Simulation summary

With LAK, we obtain for delafossite CuYO$_{2}$ in R$\bar{3}$m, #166 (+3% biaxial strain in (0001), no Poisson relaxation) a computed bandgap of 2.96 eV. In the lab, unstrained CuYO2 (phase not stated) shows an optical gap of 3.5 eV.

With r²SCAN, we obtain for SnIn$_{2}$Ag$_{4}$Sb in Pm, #6 a ⟨d⟩ from the Ag site to its 9 NNs of 2.976 Å.